Nd3S2Cl5 (P2_1/c) | HSE06 (remark: 4f levels left out) | calculated E_g: 4.19 eV
Rb2Mn3Br8 (rubidium manganese bromide) (R-3m) | HSE06 | calculated E_g: 4.21 eV
CsIn2PuCl6 (cesium indium plutonium chloride) (C2) | r²SCAN+U | calculated E_g^dir: 2.05 eV | calculated electronic band gap E_g with SOC included: 1.88 eV
SrCs3Ge2Cl9 (P-3m1) | r²SCAN+rVV10 | ΔE_f: -1.93 eV atom⁻¹